Calculated properties

We ran harmonic transition-state theory on RPBE//rev-vdW-DF2 on the reaction MoO2(C2H5)I* + H* → MoO2I* + C2H6* on Mo(110) (remark: only an estimate, as no saddle converged) and found that its log10 of the forward rate constant in s⁻¹ (200 °C, per site at unit coverages) is 12.1, its log10 of the forward rate constant in s⁻¹ (300 °C, per site at unit coverages) is 12.8 and its log10 of the forward rate constant in s⁻¹ (400 °C, per site at unit coverages) is 13.1. We ran harmonic transition-state theory on optB88-vdW//rev-vdW-DF2 on the elementary step cyclo[CCCHCHCHCH]* + O* -> cyclo[CCCCHCHCH]* + OH* on the Rh(211) surface (remark: the same calculation in rev-vdW-DF2 missed its lab check on barriers) and found that its log10 of the forward rate constant in s⁻¹ (200 °C, per site at unit coverages) is -1.9, its log10 of the forward rate constant in s⁻¹ (300 °C, per site at unit coverages) is 0.8, its log10 of the forward rate constant in s⁻¹ (400 °C, per site at unit coverages) is 2.7 and its log10 of the backward rate constant in s⁻¹ (300 °C, per site at unit coverages) is 1.0. When the step in which adsorbed CH<sub>2</sub>C(O)CHC(CH)O and adsorbed O react to give adsorbed CH<sub>2</sub>C(O)CHC(C)O and adsorbed OH on Ru(10-11) is calculated with harmonic transition-state theory on r2SCAN+rVV10//rev-vdW-DF2 (remark: the same calculation in rev-vdW-DF2 missed its lab check on barriers), the log10 of the forward rate constant in s⁻¹ (200 °C, per site at unit coverages) is -3.5, the log10 of the forward rate constant in s⁻¹ (300 °C, per site at unit coverages) is -0.6, the log10 of the forward rate constant in s⁻¹ (400 °C, per site at unit coverages) is 1.4 and the log10 of the backward rate constant in s⁻¹ (300 °C, per site at unit coverages) is -0.3.